Simulation summary

Formula & System & Theory & Remark & Result \\
\hline
reaction MoCp(CO)(NO)* → MoCp(CO)* + NO* on Mo(111) & - & harmonic transition-state theory on r²SCAN+rVV10//rev-vdW-DF2 & the same calculation in rev-vdW-DF2 missed its lab check on barriers; an adsorbate's ring lies on the surface, and has nearly left its metal; the saddle has no imaginary mode on a rigid slab & log10 of the backward rate constant in s⁻¹ (300 °C, per site at unit coverages) 9.7 \\
the reaction cyclo[CH(O)CHCH2CH2CHCH]* + O* → cyclo[CH(O)CHCHCH2CHCH]* + OH* on Rh(100) & - & harmonic transition-state theory on RPBE//rev-vdW-DF2 & a lower minimum than the products' lies just after the saddle & log10 of the backward rate constant in s⁻¹ (300 °C, per site at unit coverages) -1.5 \\
reaction Al(CH3)2(Cp)* → Al(CH₃)₂* + (Cp)* on Al/Ru-terminated RuAl(110) & - & harmonic transition-state theory on r²SCAN+rVV10//rev-vdW-DF2 & the same calculation in rev-vdW-DF2 missed its lab check on barriers; the slab's lower magnetic state isn't used; further bonds break past the saddle & log10 of the backward rate constant in s⁻¹ (300 °C, per site at unit coverages) 6.8; log10 of the reaction probability per collision from the gas (300 °C) 0.0 \\
elementary step H₂* → 2 H* on the Al-terminated (110) surface of Al₃Ta bearing 10.0 preadsorbed C per nm² & 1.4 nm² cell & harmonic transition-state theory on optB88-vdW//rev-vdW-DF2 & the same calculation in rev-vdW-DF2 missed its lab check on clean surfaces' barriers; the surface itself rearranges; the layer rearranges into a lower form than its reference; counts from the reactant's rearranged layer; may include a further rebuilding of the surface; the products may have a lower form, or attract; a lower path may have been missed & log10 of the backward rate constant in s⁻¹ (300 °C, per site at unit coverages) 3.4 \\
dissociation of adsorbed SiH₃CH₃ into adsorbed CH₃ and SiH₃ on Ni/Si-terminated NiSi(010) (lattice parameters b < a < c) & - & harmonic transition-state theory on RPBE//rev-vdW-DF2 & a pose with a barely broken bond is lower & log10 of the backward rate constant in s⁻¹ (300 °C, per site at unit coverages) -0.2 \\
reaction Ni(tmeda)(C2H5)Cl* → Ni(tmeda)(C2H4)Cl* + H* on Al-terminated NiAl(100) & tmeda: tetramethylethylenediamine & harmonic transition-state theory on optB88-vdW//rev-vdW-DF2 & the same calculation in rev-vdW-DF2 missed its lab check on barriers; a bond is so stretched that an adsorbate may be little more than its pieces; the path may rise further; only an estimate, as no saddle converged & log10 of the backward rate constant in s⁻¹ (300 °C, per site at unit coverages) 2.0 \\
reaction Ti(N(CH3)2)3(Cp)* → Ti(cyclo[CCHCHCHCH])(N(CH3)2)3* + H* on Si-terminated C54-TiSi2(111) & - & harmonic transition-state theory on RPBE//rev-vdW-DF2 & the surface itself rearranges & log10 of the backward rate constant in s⁻¹ (300 °C, per site at unit coverages) 5.1 \\
the reaction SiH3CH3* → SiH2CH3* + H* on Co/Si-terminated CoSi(100) precovered with 0.6 iPr-dad per nm² & 1.56 nm² cell, iPr-dad: 1,4-diisopropyl-1,4-diazabutadiene & harmonic transition-state theory on optB88-vdW//rev-vdW-DF2 & the same calculation in rev-vdW-DF2 missed its lab check on clean surfaces' barriers & log10 of the backward rate constant in s⁻¹ (300 °C, per site at unit coverages) 7.7; log10 of the reaction probability per collision from the gas (300 °C, if the layer doesn't block it) 0.0 \\
elementary step SiH₃OC(CH₃)(CHC(CH₃)(O))(ads) → acac(ads) + SiH₃(ads) on the Pt(111) surface & acac: acetylacetonate & harmonic transition-state theory on optB88-vdW//rev-vdW-DF2 & the same calculation in rev-vdW-DF2 missed its lab check on barriers; the path may rise further; it probably has a faster way to split; only an estimate, as no saddle converged; further bonds break past the saddle & log10 of the backward rate constant in s⁻¹ (300 °C, per site at unit coverages) 9.8; log10 of the reaction probability per collision from the gas (300 °C) 0.0 \\
Al(CH₃)₃I* dissociation to Al(CH₃)₃* + I* on the (110) face of Al-terminated D0₂₃ (ZrAl3-type) ZrAl₃ & - & harmonic transition-state theory on rev-vdW-DF2 & this method missed its lab check on barriers; only an estimate, as no saddle converged & log10 of the backward rate constant in s⁻¹ (300 °C, per site at unit coverages) 7.6 \\
reaction SiH4* + Cl* → SiH3* + HCl* on Ru/Si-terminated CsCl-type RuSi(110) precovered with 7.2 Cl per nm² & 0.97 nm² cell & harmonic transition-state theory on optB88-vdW//rev-vdW-DF2 & the same calculation in rev-vdW-DF2 missed its lab check on clean surfaces' barriers; an adsorbed state may be short-lived; the surface itself rearranges; the layer rearranges into a higher form than its reference, and a lower one may exist & log10 of the backward rate constant in s⁻¹ (300 °C, per site at unit coverages) 6.7 \\
reaction W(CH3)* → W* + CH3* on Si-terminated tetragonal WSi2(112) precovered with 14.5 Si per nm² & 1.24 nm² cell & harmonic transition-state theory on optB88-vdW//rev-vdW-DF2 & the same calculation in rev-vdW-DF2 missed its lab check on clean surfaces' barriers; an adsorbed state may be short-lived; the surface itself rearranges; the search may have missed a lower arrangement of the layer & log10 of the backward rate constant in s⁻¹ (300 °C, per site at unit coverages) -3.8 \\